- AlGa₃Te₃Se (Cm, monoclinic), (001)-plane biaxial strain: -0.5%: HSE06+D3 volume 29 A^3/atom
- GaAlO₃ (Pnma, orthorhombic): DFT (PBEsol) volume 9 A^3/atom
- Ru₄CoNi₃ (Imm2, orthorhombic), at 5 GPa: r2SCAN meta-GGA volume 12 A^3/atom
- CoNi₅ (C2/m, monoclinic), (001)-plane biaxial strain: +2%: MEAM (force field) volume 11 A^3/atom